| formula | space group | case | method | remark | result |
|---|---|---|---|---|---|
| La4InGa2 | R-3m | Si substituting for In, 1 in 4 | LDA | - | electronic DOS in a window of about ±0.4 eV centered on the Fermi energy 0.964 states/eV per atom |
| MgCdZn4S6 | R3 | Ga substituting for Cd, 1 in 4 | r²SCAN | doubtful: the moment doesn't fit the electron count, so bands are partly filled on this k-mesh | net spin magnetisation per cell 0.750 μ_B; largest single-site spin moment (m_max) 0.212 μ_B |
| Sr6AgCu | P-31c | Cd-on-Ag substitution, 1 of 4 replaced | PET-OMAD-S (machine-learned potential) | - | ΔE_sub 0.14 eV |
| scandium monogermanide (ScGe) | Cmcm | - | r²SCAN | - | electronic DOS in a window of about ±0.4 eV centered on the Fermi energy 0.472 states/eV per atom |
| CeYRh2P2 | Pc | - | r²SCAN | - | atomic volume 18.8 Å³ per atom |
| In3GaAlSb5 (100) | Imm2 | film thickness 6.8 Å | vdW-DF3-opt1 | doubtful: it includes the strain energy of another functional's geometry | surface energy σ 0.57 J/m^2 |
| RaCd2P2 | P-3m1 | (11-20) surface, 4.4 Å film | r²SCAN | - | VBM depth below vacuum 3.87 eV |
| molybdenum dioxide (MoO2) | Fm-3m | (111) surface plane, film thickness 8.5 Å | HSE | - | average nearest-neighbor distance ⟨dNN⟩ 2.089 Å; distance between the top and bottom atomic planes of the slab 7.066 Å; shortest interatomic distance 2.072 Å |
| In4P2AsSb | I-4 | Si substituting for P (site 1 of 2), 1 in 10 | r²SCAN | - | ΔE_sub 1.69 eV |
| HfSn2GeO8 | Immm | (001) surface, 10.0 Å film | GGA-PBEsol | - | calculated minimum direct band gap 0.916 eV |
| La4Pt3Pb | Pmm2 | - | vdW-DF3-opt1 | - | electronic DOS in a window of about ±0.4 eV centered on the Fermi energy 0.699 states/eV per atom |
| BaCaPb | P4/nmm | (100) surface, 10.5 Å film | r²SCAN | - | electron affinity χ 2.35 eV |
| scandium(III) telluride (Sc2Te3) | R-3c | (0001) surface plane, film thickness 13.2 Å | GW (G0W0@r2SCAN) | - | calculated energy gap 1.69 eV |
| MgOsO4 (010) | Cmmm | film thickness 9.7 Å | rev-vdW-DF2 | doubtful: it includes the strain energy of another functional's geometry | surface energy σ 0.89 J/m^2 |
| HfRhAs | P-62m | - | PET-MAD-S 1.6 (machine-learned potential) | - | E_f -0.98 eV atom⁻¹ |
| In2Ga2P3As | - | (11-20) film, about 10 Å thick (on the ordered crystal's own axes) | GGA-PBEsol | - | a 6.963 Å; cell length b 13.34 Å; average nearest-neighbor distance ⟨dNN⟩ 2.421 Å; thickness between the outermost atoms 9.003 Å |
| Y3AsS2 (10-10) | P-3m1 | film thickness 10.2 Å | GGA-PBEsol | - | E_vac − EF 3.40 eV |
| BiIn3Se6 | P21/m | Pb-on-In substitution (site 2 of 3), 1 of 12 replaced | GGA-PBEsol | doubtful | net spin magnetisation per cell 0.305 μ_B; largest single-site spin moment (m_max) 0.043 μ_B |
| Ag2In2GaSn3 | C222 | - | GGA-PBEsol | - | electronic DOS in a window of about ±0.4 eV centered on the Fermi energy 0.378 states/eV per atom |
| Si11C | Pmm2 | Sn substituting for Si (site 5 of 7), 1 in 44 | GGA-PBEsol | - | ΔE_sub 0.81 eV |
| Ti3RhCo4Ir4 | P2/m | - | HSE12s | doubtful: the cell isn't fully relaxed | atomic volume 13.8 Å³ per atom |
| Ti3GaO | Cmcm | Mo-on-Ti substitution (site 2 of 2), 1 of 18 replaced | r²SCAN | - | electronic DOS in a window of about ±0.4 eV centered on the Fermi energy 0.599 states/eV per atom |
| SrAg2GaS4 | I-42m | - | MACE-MPA-0 (machine-learned potential) | - | E_f -0.79 eV atom⁻¹ |
| Ba8SnGe3P8 | P1 | - | r²SCAN | - | density 4.586 g cm⁻³; average nearest-neighbor distance ⟨dNN⟩ 2.688 Å; a 7.586 Å; cell length b 8.660 Å; cell parameter along the c axis 9.639 Å; mean Ge–neighbor distance (3 nearest neighbors) 2.368 Å |
| NaCNS | Pnma | Cl-on-S substitution, 1 of 8 replaced | mBEEF | - | net spin magnetisation per cell 1.008 μ_B; largest single-site spin moment (m_max) 0.352 μ_B |
| Mg3Se2Te | Cc | As-on-Se substitution (site 1 of 2), 1 of 16 replaced | SOGGA11-X | doubtful | calculated largest eigenvalue gap in the neighborhood of the Fermi level 2.717 eV |
| MnFe8 (110) | I4/mmm | film thickness 11.8 Å | HSE | - | calculated energy gap 0.00 eV |
| Cs2Po5 | C2/m | - | HSEsol | - | electronic DOS in a window of about ±0.2 eV centered on the Fermi energy 0.040 states/eV per atom |
| RhPt | R-3m | - | GGA-PBEsol | - | atomic volume 14.3 Å³ per atom |
| WMo3N2 | P-4m2 | neutral antisite Mo on the W sublattice, 24-atom simulation cell | rev-vdW-DF2 | - | electronic DOS in a window of about ±0.4 eV centered on the Fermi energy 0.613 states/eV per atom |
| SrAgAl2Si (010) | Imm2 | film thickness 6.6 Å | vdW-DF-C09 | - | E_vac − EF 3.37 eV |
| Pd2In3 (11-20) | P-3m1 | film thickness 6.8 Å | GGA-PBEsol | - | surface energy σ 0.99 J/m^2 |